| Crystal | Space group | System | measured | Method | Remark | Result |
|---|---|---|---|---|---|---|
| tetragonal tungsten(VI) oxide | P4/ncc, No. 130 | Ru-for-W substitution (RuW), on 1 of 8 sublattice sites | undoped WO3 (monoclinic, P21/c): band gap 2.8 eV | CAM-B3LYP | doubtful: the run may have ended in a false, metastable or unconverged electronic or spin state | theoretical max. energy gap near E$_F$ 1.053 eV; theoretical HOMO-LUMO gap 0.000 eV |
| CsMgBi | P4/nmm, No. 129 | - | - | PET-MAD-S 1.6 (machine-learned potential) | - | bulk elastic modulus 18 GPa |
| Ru-Ir-Ni-Al compound Ru4IrNiAl4 | P4mm, no. 99 | neutral nickel on the iridium site, 40-atom supercell, elemental reference states | - | r²SCAN | - | formation energy E$_f$ 0.18 eV |
| Fe$_3$Pt$_2$Pd | P4/mmm, No. 123 | (110) surface plane, 7.6 Å thick | - | EAM (force field) | - | surface energy σ 2.34 J/m² |
| In$_4$Sb$_3$Se | I-42m, No. 121 | neutral In-on-Se antisite (InSe), 32-atom supercell, referenced to the pure elements | - | GGA-PBEsol | - | formation energy E$_f$ 0.46 eV |
| WMo9Ge4Si2 | P1 | Al substituting for Si (next to 10 Mo), 1 in 4 | - | optB88-vdW | doubtful: it includes the strain energy of another functional's geometry | substitutional energy 0.05 eV |
| NaAcPo$_2$ | R-3m, No. 166 | - | - | r²SCAN | - | ΔH$_f$ -1.43 eV atom⁻¹ |
| PdSnTe4 | P2/m | neutral Sn-on-Te antisite (7-fold site), 24-atom cell, from the pure elements | - | GGA-PBEsol | - | formation energy E$_f$ -0.18 eV |
| La$_4$BBrCl$_4$ | C2/m, No. 12 | (010) surface plane, 8.2 Å thick | - | r2SCAN+SOC | doubtful: it includes the strain energy of another functional's geometry | surface energy σ 0.65 J/m² |
| AgCu8 | R-3 | (0001) surface, 6.3 Å film | - | GGA-PBEsol | - | work function Φ 4.90 eV |
| MnFeCu$_4$Ga$_6$ | I4/mmm, No. 139 | - | - | GGA-PBEsol | - | net spin moment 0.06 μB/atom |
| Y$_5$Sc$_3$C$_2$N$_2$S$_4$ | Cm, No. 8 | - | - | r2SCAN+D3(BJ) | - | ΔH$_f$ -1.93 eV atom⁻¹ |
| Cd3HgSe3Te | P3m1 | Sb substituting for Cd (site 1 of 3), 16.7% Sb | - | r²SCAN | - | average bond length at the dopant site (4 nearest neighbors) 2.993 angstrom; volume change per atom 0.802 % |
| Fe$_3$ZnAl$_4$ | P4/mmm, No. 123 | neutral Zn-on-Fe antisite (ZnFe) (site 2 of 3), 32 atoms/cell | - | r²SCAN | doubtful: the result may have an error that comes from the set-up or the analysis | average outward relaxation of the first-neighbor shell around the defect 0.057 angstrom |
| Cd$_4$Se$_2$STe | Cm, No. 8 | - | - | Stillinger-Weber (force field) | - | bulk elastic modulus 52 GPa |
| titanium trisulfide (TiS$_3$) | - | neutral S-on-Ti antisite (STi) in a sheet, 32-atom supercell, Ti-rich conditions | - | SevenNet-0 (machine-learned potential) | - | formation energy E$_f$ 6.95 eV |
| Y$_3$SnTe$_2$ | C2/c, No. 15 | Se-for-Te substitution (SeTe) (site 2 of 2), on 1 of 12 sublattice sites | - | r2SCAN+D3(BJ) | - | average DOS within approximately ±0.4 eV of the Fermi level 0.306 states/eV per atom |
| HfSnPtS$_6$ | P312, No. 149 | nanosheet, 2 ML | - | HISS | - | electron affinity 4.75 eV |
| Na$_2$CrF$_4$ | P2$_1$/c, No. 14 | (010) surface plane, 4.7 Å thick | - | MACE-MPA-0 (machine-learned potential) | - | surface energy σ 0.37 J/m² |
| HfZr$_3$SeTe$_7$ | Pm, No. 6 | S-for-Te substitution (STe) (site 5 of 7), on 1 of 14 sublattice sites | - | r2SCAN+D3(BJ) | - | length of lattice vector a 6.812 angstrom; b-axis lattice constant 3.935 angstrom; cell parameter along the c axis 13.39 angstrom; average bond length at the dopant site (3 nearest neighbors) 2.556 angstrom; volume change per atom -1.294 % |
| YPtGa4 | Cmcm | (110) surface, 12.2 Å film | - | GGA-PBEsol | - | work function Φ 3.83 eV |
| L12 UPb$_3$ | - | neutral U vacancy (VU), 32-atom supercell, U-rich conditions | - | HSE | not the ground state; doubtful: it includes the strain energy of another functional's geometry | formation energy E$_f$ 2.67 eV |
| Y$_2$Sb | I4/mmm, No. 139 | (100) surface plane, 4.4 Å thick | - | HSE | - | theoretical band gap E$_g$ 0.00 eV |
| TeSeF | P-1, No. 2 | - | - | rVV10 | - | minimum optical phonon frequency ω$_{min}$ at the Γ point (imaginary modes negative) 42.38 cm⁻¹ |
| pyrite-type GeN$_2$ | - | (001) surface plane, 9.4 Å thick | - | DFT-LDA | doubtful: it includes the strain energy of another functional's geometry | surface energy σ 2.06 J/m² |
| Na2CS3 | C2/c | Mg substituting for Na, 1 in 12 | - | r2SCAN+D3(BJ)-ATM | - | substitutional energy 0.43 eV |
| CdIn$_2$GeAs$_4$ | I-42m, No. 121 | Pb-for-Ge substitution (PbGe), on 1 of 4 sublattice sites | - | DFT-LDA | - | theoretical HOMO-LUMO gap 0.000 eV |
| CrNi3S4 | P-43m | - | - | r²SCAN | - | average DOS within approximately ±0.4 eV of the Fermi level 0.584 states/eV per atom; spin polarisation near the Fermi level -43.76 %; highest spin moment of any atom 0.537 Bohr magnetons |
| calcium fluoride (CaF$_2$) | P-62m, No. 189 | neutral F vacancy (VF) (11-fold site), 54-atom supercell, Ca-rich conditions | - | r²SCAN | - | formation energy E$_f$ 0.66 eV |
| calcium orthovanadate (Ca$_3$V$_2$O$_8$) | C2/m, No. 12 | Hf-for-vanadium substitution (Hf$_\text{V}$), on 1 of 8 sublattice sites | - | GGA-PBEsol | - | net spin magnetisation per cell 1 Bohr magnetons; highest spin moment of any atom 0.363 Bohr magnetons |
| NbCuTe$_2$ | P2$_1$/m, No. 11 | (010) surface plane, 3.8 Å thick | - | r2SCAN+SOC | - | electron affinity 4.43 eV |
| La$_3$CuSiS$_7$ | P6$_3$, No. 173 | O-for-S substitution (OS) (site 2 of 3), on 1 of 14 sublattice sites | - | HSE | - | theoretical max. energy gap near E$_F$ 3.028 eV; theoretical HOMO-LUMO gap 3.028 eV |